First-principles data

With r²SCAN, we obtain for a neutral vacant aluminum site (Va(Al)) in TiFe3Al2 (P4/mmm, No. 123) (supercell size: 24 atoms, reference: pure elements) (remark: doubtful: it includes the strain energy of another functional's geometry) a formation energy of 2.64 eV.

With PBEsol, we obtain for a neutral O vacancy in Sr2RuRhO6 (R-3) (30-atom cell, from the pure elements) a formation energy of 3.11 eV.